When zinc silicon nitride (ZnSiN$_{2}$) (R$\bar{3}$m, #166) (+1.6% biaxial strain in the (0001) plane, other dimensions held) is calculated with GGA-PBE, the m$_{e}$* is 0.43 m_0.

When ScYN$_{2}$ (scandium yttrium nitride) (R3m, #160) is calculated with GGA-PBEsol, the m$_{e}$* is 0.90 m_0.

When sodium telluride (Na$_{2}$Te) (Fm$\bar{3}$m, #225) (-2.4% biaxial strain in the (001) plane, other dimensions held) is calculated with GGA-PBE, the m$_{e}$* is 0.22 m_0.

We ran LDA on NaCl-type barium telluride (-2% biaxial strain in the (110) plane) (remark: doubtful) and found that its m$_{e}$* is 0.33 m_0.

We ran MS2 on delafossite CuGaO2 (R-3m) (+3.6% uniaxial strain along [0001], other dimensions held) and found that its m$_{e}$* is 0.43 m_0.

When Tl2InGaSe4 (I-42m) is calculated with rev-vdW-DF2, the m$_{e}$* is 0.39 m_0.

We ran GGA-PBE on C4 Si3 Ti1 (P$\bar{4}$m2, #115) (+1% biaxial strain in the (001) plane) and found that its m$_{e}$* is 0.39 m_0.

When Sc2GaN3 (Immm) is calculated with vdW-DF-cx, the m$_{e}$* is 0.37 m_0.

When BeCdSSe (P3m1) (-2.25% biaxial strain in the (0001) plane) is calculated with GLLB-SC, the m$_{e}$* is 0.19 m_0.

We ran GGA-PBEsol on low quartz (silicon dioxide) (+2% biaxial strain in the (0001) plane) and found that its m$_{e}$* is 0.51 m_0. In experiments on SiO2 (amorphous), the electron mass is 0.5 m_e (film, tunnelling effective mass, thermally grown thin oxide, Fowler-Nordheim tunnelling).

We ran GGA-PBEsol on wurtzite zinc(II) oxide (P6$_{3}$mc, #186) (+2% biaxial strain in the (0001) plane) and found that its m$_{e}$* is 0.14 m_0. In the lab, unstrained ZnO (hexagonal (C6v), P63mc) shows an electron mass of 0.28 m_e (single crystal).

When CsK$_{2}$P (cesium potassium phosphide) (Fm$\bar{3}$m, #225) is calculated with LDA, the m$_{e}$* is 0.14 m_0.